1. Mo((CH3)3CN)2Cl2 adsorbed on Mo(110) precovered with 2.3 (CH3)3CN per nm², 1.75 nm² cell: RPBE//rev-vdW-DF2 (remark: the same calculation in rev-vdW-DF2 missed its lab check on clean surfaces; it may split as it lands; an adsorbed state may be short-lived) shift in adsorption energy vs. the clean surface (positive if weaker) 3.98 eV
2. COOH adsorbed on the MeCp-precovered Rh(111) surface (1.9 MeCp/nm²), 1.57 nm² cell: r2SCAN+rVV10//rev-vdW-DF2 (remark: the same calculation in rev-vdW-DF2 missed its lab check on clean surfaces; the slab's lower magnetic state isn't used; the clean surface's cell may differ in width) shift in adsorption energy vs. the clean surface (positive if weaker) -0.09 eV
3. CH3CHI on Ru(0001) at an initial Cp coverage of 1.9 nm⁻², 1.59 nm² cell: RPBE//rev-vdW-DF2 (remark: the same calculation in rev-vdW-DF2 missed its lab check on clean surfaces; an adsorbed state may be short-lived; the clean surface's cell may differ in width) shift in adsorption energy vs. the clean surface (positive if weaker) 0.16 eV
4. MoF5 adsorbed on the Si-terminated Mo3Si(110) surface pre-covered by 5.2 I nm⁻², 1.35 nm² cell: optB88-vdW//rev-vdW-DF2 (remark: the same calculation in rev-vdW-DF2 missed its lab check on clean surfaces; an adsorbed state may be short-lived) shift in adsorption energy vs. the clean surface (positive if weaker) 0.68 eV
5. CH2CH2I adsorbed on Ir(111) precovered with 2.5 Me-amd per nm², 1.61 nm² cell, Me-amd: N,N'-dimethylacetamidinate: rev-vdW-DF2 (remark: this method missed its lab check on clean surfaces; the clean surface's cell may differ in width) shift in adsorption energy vs. the clean surface (positive if weaker) 0.42 eV
6. SiH2I on nickel-terminated δ-Ni2Si(100) (axes b < a < c) with a pre-existing chlorine coverage of 5.7 atoms per nm², 1.05 nm² cell: RPBE//rev-vdW-DF2 (remark: the same calculation in rev-vdW-DF2 missed its lab check on clean surfaces; a pose with a barely broken bond is lower; an adsorbed state may be short-lived) shift in adsorption energy vs. the clean surface (positive if weaker) 0.80 eV
7. Si2Cl6 adsorbed on Co/Si-terminated CoSi(100) precovered with 3.4 CO per nm², 1.17 nm² cell: RPBE//rev-vdW-DF2 (remark: the same calculation in rev-vdW-DF2 missed its lab check on clean surfaces; an adsorbed state may be short-lived) shift in adsorption energy vs. the clean surface (positive if weaker) 0.98 eV
8. MoF6 adsorbed on Si-terminated tetragonal MoSi2(112) precovered with 7.3 F per nm², 1.24 nm² cell: RPBE//rev-vdW-DF2 (remark: the same calculation in rev-vdW-DF2 missed its lab check on clean surfaces; the surface itself rearranges; the layer rearranges into a higher form than its reference, and a lower one may exist; a ligand has nearly left the adsorbed molecule; may include a further rebuilding of the surface) shift in adsorption energy vs. the clean surface (positive if weaker) 1.85 eV
9. ScCp2Cl adsorbed on Al/Sc-terminated Al3Sc(111) precovered with 5.4 C2H5 per nm², 2.03 nm² cell: r2SCAN+rVV10//rev-vdW-DF2 (remark: the same calculation in rev-vdW-DF2 missed its lab check on clean surfaces; it binds differently on the clean surface) shift in adsorption energy vs. the clean surface (positive if weaker) 0.64 eV